Crystal & Space group & Theory & Remark & Mixing enthalpy with respect to P63/mmc Pd3Zn and P63/mmc Pd3Hg [meV atom⁻¹] \\
\hline
hexagonal ordered Pd3Zn0.5Hg0.5 & P-6m2 & MS2 & doubtful: it includes the strain energy of another functional's geometry & 21.67 \\